compound  space group  method  result
NaMgAlO3  C2/c, monoclinic  r²SCAN  density 2.989 g/cm³; mean distance to the nearest neighbour 1.878 Å; lattice constant a 5.507 Å; lattice constant b 9.622 Å; lattice constant c 5.541 Å; β of the conventional cell 112.2 °
ordered TaAs0.5P0.5  Imm2, orthorhombic  PET-OMat-S (machine-learned potential)  shear modulus (Hill average) 105.4 GPa; Young's modulus (Hill average) 266.9 GPa; Poisson's ratio (Hill average) 0.266; longitudinal speed of sound in a polycrystal 5.339 km/s; transverse speed of sound in a polycrystal 3.014 km/s; elastic Debye temperature 390.2 K